compound	symmetry	system	functional	result
InGaSeTe	R3m	-1.5% biaxial strain in the (0001) plane	PBE+D3(BJ)	softest optical mode frequency at q = 0 (negative if unstable) 41.45 1/cm
HfRhGe	P6̄2m	at 4 GPa	DFT (PBEsol)	volume per atom 15.7 Å^3/atom
Li₂MgSn	P6₃/mmc	on the lattice of Li2MgPb	PET-MAD-S 1.6 (machine-learned potential)	polycrystalline shear modulus in the Voigt-Reuss-Hill approximation 19.91 GPa; aggregate Young's modulus Y (VRH) 47.78 GPa; C11 76.58 GPa; C12 26.00 GPa; C13 -0.39 GPa; C33 49.42 GPa
VW₂MoSi₈	P2/m	-	DFT-LDA	electronic DOS in a window of about ±0.4 eV centered on the Fermi energy 0.253 states/eV per atom
Co₂Cu₃Al₂	R3m	-	EAM (force field)	softest optical mode frequency at q = 0 (negative if unstable) 37.53 1/cm
Ba2SrTi3O9	Cmmm	-	MACE-MPA-0 (machine-learned potential)	softest optical mode frequency at q = 0 (negative if unstable) -200.6 1/cm
NaAgNb2O6	R3	-	GW (G0W0@PBE)	theoretical electronic band gap 3.48 eV
Ti₆GaPb	P6̄m2	+3% uniaxial strain along [11-20]	DFT (r2SCAN)	volume per atom 17.5 Å^3/atom